Cs2KInCl6 [Fm-3m], Cd substituting for In, 1 in 4 by r2SCAN -> ΔE_sub 2.8 eV
theta-Al₂O₃, Re-for-Al substitution (4-fold site), 6.25% Re by GW (G₀W₀@r2SCAN) -> calculated widest band gap in the vicinity of the Fermi level 3.851 eV, calculated HOMO-LUMO energy gap ΔEHL 3.851 eV; vs experiment: undoped Al2O3 (θ, C2/m): band gap 7.4 eV
tetragonal CrRh₂Sn [P4/mmm, #123], Pt-for-Rh substitution, 1 in 16 by PBEsol -> ΔE_sub 0.0 eV
C15 YbFe₂, Ni-for-Fe substitution, 1 in 16 by r2SCAN -> D(E) averaged from about 0.4 eV below to about 0.4 eV above EF 2.273 states/eV per atom, DOS spin polarization near EF -81.18 %, net magnetic moment of the simulation cell (spin only) 36.06 Bohr magnetons, largest single-site spin moment (m_max) 2.651 Bohr magnetons
trigonal TaSi₂ [P3₁12, #151], Ti-for-Si substitution, 1 in 18 by vdW-DF-cx (remark: doubtful: it includes the strain energy of another functional's geometry) -> ΔE_sub 0.9 eV
MgV₅Ru₆, (001)-oriented film, about 13 Å thick ({110} on the underlying cubic axes), with Os for the outermost Ru by HSE06 -> calculated band gap 0.0 eV
monoclinic Sr₂CrNbO₆ [C2/m, #12], neutral Sr vacancy, 30-atom cell by r2SCAN (remark: not the ground state) -> net magnetic moment of the simulation cell (spin only) 7 Bohr magnetons, largest single-site spin moment (m_max) 2.077 Bohr magnetons
Y6Zn5Sn [Immm], neutral B interstitial, 24-atom cell, from the pure elements by PBEsol -> E_form 0.8 eV
monoclinic CuVO₃ [Cm, #8], (010)-oriented surface, 9.4 Å film by SevenNet-l3i5 (machine-learned potential) -> E_surf 0.6 J m⁻²
β-CoAl, Pb-for-Al substitution, 1 in 16 by PBEsol -> ΔE_sub 3.7 eV
monoclinic NbRh [P2/m, #10], Pt-for-Rh substitution (site 2 of 2), 1 in 12 by PBEsol -> ΔE_sub -0.6 eV
Nb3SnS6 [P6322], neutral Nb interstitial, 40-atom cell, from the pure elements by r2SCAN+D3(BJ) -> E_form 0.7 eV
tetragonal Ta₂V₂Cr₇WMo₄ [I-42m, #121] by MACE-MPA-0 (machine-learned potential) -> formation energy 0.0 eV per atom
tetragonal Cd₂SnGeAs₄ [I-4, #82], (100)-oriented surface, 12.0 Å film by PBEsol -> E_surf 0.6 J m⁻²
Rb2CrCl4 [I4/mmm], (001) surface, 7.9 Å film by TM -> net magnetic moment μ 0.6 μB/atom
tetragonal Ti₄NbC₄ [I4/m, #87] by r2SCAN -> unit-cell parameter a 6.933 Å, unit cell dimension c 4.302 Å
monoclinic MgCdZn₂Se₂S₂ [Cm, #8] by PBEsol -> cell volume per atom 23 Å³/atom
monoclinic HfSeTe [Pm, #6] by HSE12s -> D(E) averaged from about 0.4 eV below to about 0.4 eV above EF 0.061 states/eV per atom
L12 MnPt₃, (311)-oriented surface, 4.7 Å film by HSE06 -> D(E) averaged from about 0.2 eV below to about 0.2 eV above EF 0.443 states/eV per atom, DOS spin polarization near EF -4.57 %
monoclinic Sr₂Bi₂O₂Te₃ [C2/m, #12] by PBEsol -> electron effective mass m* 0.34 m0
monoclinic In₄Al₄Se₇S [Pm, #6] by r2SCAN+rVV10 -> directionally averaged hole effective mass (harmonic mean) 0.809 m0, alloy formation enthalpy from the Pnma parent compounds InAlS₂ and InAlSe₂ -1.977 meV atom⁻¹
SnI2 [C2/m], sheet, 1 layer by r2SCAN+rVV10 -> mean nearest-neighbour (NN) spacing 3.186 Å, thickness between the outermost atoms 3.730 Å, unit-cell parameter a 4.474 Å
Al4GaNP4 [Imm2] by PET-MAD-S 1.6 (machine-learned potential) -> GH 56.32 GPa, VRH-averaged elastic modulus E 139.9 GPa, highest Γ-point phonon frequency of the simulation cell 673.0 cm-1, alloy formation enthalpy from the Imm2 parent compounds Ga₅NP₄ and Al₅NP₄ 22.96 meV atom⁻¹, VRH Poisson's ratio 0.242, Vickers hardness (empirical model) 8.504 GPa
triclinic Ta₂Se₈ICl [P1, #1] by r2SCAN+D3(BJ) -> unit-cell parameter a 6.562 Å, cell length b 7.168 Å, unit cell dimension c 7.552 Å, ρ_calc 6.237 g/cm3, mean nearest-neighbour (NN) spacing 2.547 Å, average distance from Ta to its 8 nearest neighbors 2.646 Å
orthorhombic Cu₂Fe₂Co₂SnGe₃ [Pmm2, #25] by PBEsol -> bulk modulus 160 GPa
rhombohedral GaAl₃BAs₅ [R3m, #160] by PBEsol -> elastic stiffness coefficient c33 167.8 GPa, elastic stiffness coefficient c44 38.57 GPa, VRH Poisson's ratio 0.265, Vickers hardness (empirical model) 6.506 GPa, vL (polycrystal) 5.634 km s⁻¹, vt (polycrystal) 3.185 km s⁻¹
tetragonal HfZr₄Zn₃ [P4/mmm, #123], Lu-for-Zr substitution (next to 4 Hf, 4 Zn and 4 Zr), 1 in 16 by PBEsol -> unit-cell parameter a 3.161 Å, unit cell dimension c 15.24 Å, average nearest-neighbor distance at the 12-coordinate dopant site 3.093 Å, volume change per atom 0.517 %
tetragonal ScHf₂Al₉ [P4/mmm, #123] by HISS -> D(E) averaged from about 0.4 eV below to about 0.4 eV above EF 0.298 states/eV per atom
orthorhombic Pb₅S₂SeTe₂ [Imm2, #44], (010)-oriented surface, 9.3 Å film by HSE06 -> ionization potential (IP) 4.8 eV
cubic Ag₄BiSb [F-43m, #216], neutral Ag vacancy, 24-atom cell by r2SCAN -> average outward displacement of the defect's nearest neighbors -0.071 Å, maximum host-atom displacement Δr_max 0.423 Å
cubic Sc₂Ni₆B [Fm-3m, #225], Al-for-B substitution, 1 in 4 by r2SCAN+SOC (remark: doubtful: it includes the strain energy of another functional's geometry) -> ΔE_sub 1.4 eV
hexagonal Zr₂TiN [P6₃/mmc, #194], (11-20)-oriented surface, 7.9 Å film by LDA -> vacuum work function 3.3 eV